Simulation summary

According to r²SCAN+rVV10, an anatase TiO$_2$ supercell of 16 formula units with 2 Sc and 1 W substituting for Ti (most stable configuration found, cell and ions fully relaxed, P-4m2 symmetry) (remark: not checked against measurements) has a shortest lattice constant of 3.802 Å, a middle lattice constant of 3.802 Å, a longest lattice constant of 9.651 Å, a volume per formula unit of 34.87 Å³ and a largest displacement from an ideal site of 0.13 Å.